Computed values

At the optB88-vdW level, GeS2Se2Si (C2, monoclinic) (C2 order with 50% unlike pairs) (remark: doubtful: it includes the strain energy of another functional's geometry) shows a total energy minus that of the C2 configuration in which 67% of pairs are unlike of 5.009 meV/atom. According to DFT-PBE, Ge2O6Sn (C2, monoclinic) (C2 order with 33% unlike pairs) has a total energy minus that of the C2 configuration in which 67% of pairs are unlike of 8.909 meV/atom.